OFR2 predicts that MgAu5 (P-62m) has a density of states within about 0.2 eV of the Fermi energy of 0.270 states/eV per atom.